## ScCoRhIn (F-43m)
r2SCAN meta-GGA results
formation enthalpy: -0.6 eV atom⁻¹

## Sn2PuInCl8 (No. 2)
r2SCAN+U results
distance between the nearest tin and chlorine atoms: 2.52 Å
distance between the nearest plutonium and chlorine atoms: 2.72 Å
distance between the nearest indium and chlorine atoms: 3.12 Å